Calculated properties

r²SCAN+rVV10 run on Br2 Cs2 F2 Pd1 (Pmm2, orthorhombic) finished: theoretical band-gap energy = 1.68 eV
r²SCAN shifted to the HSE06 gap run on B9 Ba3 O18 Y1 (P6_3/m, hexagonal) finished: zero-frequency electronic refractive index = 1.66, electronic dielectric constant = 2.77, index of refraction n for 589 nm light = 1.68, birefringence Δn at long wavelengths = 0.083, Δn at 589 nm = 0.086, Abbe number = 69
DFT-r2SCAN run on P1 V2 (P-62m, hexagonal) finished: ε2^inter(3 eV) = 17, ε2^inter(5 eV) = 7.1
DFT-r2SCAN run on Ge1 In2 Pd8 (Immm, orthorhombic) finished: first-neighbor distance r(Pd–Ge) = 2.41 angstrom, first-neighbor distance r(Pd–In) = 2.73 angstrom, first-neighbor distance r(Pd–Pd) = 2.77 angstrom
DFT-r2SCAN run on LaPdIn4Ga2 (P4/mmm) (remark: metallic, and in good metals electrons carry most of the heat) finished: B/G = 2.29, longitudinal speed of sound = 3.90 km/s, transverse acoustic velocity = 2.05 km/s, mean sound velocity vm = 2.29 km/s, Debye temperature θD = 241 K, minimum lattice thermal conductivity = 0.55 W/mK
DFT-r2SCAN run on Al4 Ni5 Ta1 (P4/mmm, tetragonal) finished: B0 = 187 GPa
DFT-r2SCAN run on Bi1 O3 Sc1 (R-3, rhombohedral) finished: effective mass of holes in the a–b plane = 2.1 m0, effective mass of holes in the c direction = 1.2 m0
DFT-r2SCAN run on Sc3CSe2 (Immm) finished: average volume of scandium atoms by Bader partitioning = 10.6 Å³, average volume of carbon atoms by Bader partitioning = 20.3 Å³, average volume of selenium atoms by Bader partitioning = 27.2 Å³
DFT-r2SCAN run on As2 Pd1 S3 Sc6 (C2/m, monoclinic) finished: Drude plasma energy ħΩ_p = 2.61 eV, rms Fermi velocity ⟨v_F²⟩^(1/2) = 3.30 ×10⁵ m/s, product of resistivity and mean free path = 25.9 ×10⁻¹⁶ Ω m², smallest principal plasma frequency = 1.95 eV, largest principal value of ωp = 3.21 eV, resistivity × MFP along the best axis = 18.9 ×10⁻¹⁶ Ω m²
r²SCAN shifted to the HSE06 gap run on Na2 Np1 S4 Sn1 (P2/m, monoclinic) finished: zero-frequency electronic refractive index = 2.66, electronic dielectric constant = 7.09, index of refraction n for 589 nm light = 2.67, birefringence Δn at long wavelengths = 0.533, Δn at 589 nm = 0.320, photon energy hν at the 1 per micron onset of direct absorption = 1.31 eV
DFT-r2SCAN run on Co4 Ga1 (I4/m, tetragonal) (remark: metallic, and in good metals electrons carry most of the heat) finished: electronic contribution to the thermal conductivity (WF law, PBEsol, 300 K) = 98 W/mK, B/G = 2.67, longitudinal speed of sound = 5.58 km/s, transverse acoustic velocity = 2.79 km/s, mean sound velocity vm = 3.13 km/s, Debye temperature θD = 414 K, minimum lattice thermal conductivity = 1.2 W/mK
DFT-r2SCAN run on Al1 Ba4 Nb1 O8 (Cmmm, orthorhombic) finished: average volume of barium atoms by Bader partitioning = 22.9 Å³, average volume of aluminum atoms by Bader partitioning = 3.5 Å³, average volume of niobium atoms by Bader partitioning = 8.8 Å³, average volume of oxygen atoms by Bader partitioning = 13.8 Å³
r²SCAN+rVV10 run on B1 Bi1 Y3 (Pm-3m, cubic) finished: formation energy from the elements = -0.60 eV/atom
r²SCAN shifted to the HSE06 gap run on O6 Pu1 Rb1 Sb1 (Imma, orthorhombic) finished: zero-frequency electronic refractive index = 2.02, electronic dielectric constant = 4.09, index of refraction n for 589 nm light = 2.12, birefringence Δn at long wavelengths = 0.046, Δn at 589 nm = 0.077, photon energy hν at the 1 per micron onset of direct absorption = 2.72 eV
r²SCAN+rVV10 shifted to the HSE06 gap run on C16H19NO2 (P2_1, monoclinic) finished: zero-frequency electronic refractive index = 1.69, electronic dielectric constant = 2.84, index of refraction n for 589 nm light = 1.71, birefringence Δn at long wavelengths = 0.141, Δn at 589 nm = 0.156, Abbe number = 36
DFT-r2SCAN run on strontiohurlbutite (SrBe2(PO4)2) finished: average QTAIM charge of Sr = 1.71 e, average QTAIM charge of Be = 1.77 e, average QTAIM charge of P = 3.90 e, average QTAIM charge of O = -1.63 e